First-principles data

PBEsol predicts that the band of the C-C stretch of CH bonded to two C and Hf (mixed with the bend of CH bonded to two C and Hf; C-C stretch of CH3 bonded to C; the highest in wavenumber of 3 such; 2 modes per cell) at the reacting site after the step O-H* + Hf(MeCp)2Me(OMe) → O-Hf(MeCp)2Me* + MeOH on hydroxylated (101) face of α-cristobalite SiO$_{2}$ with 4.9 OH nm⁻² present as single silanols (in-plane cell area of 1.6 nm²) (remark: not checked against measurements; the product may have lower forms; rough, from few k-points) has an infrared intensity (per cell, summed over both in-plane directions) of 28 km/mol.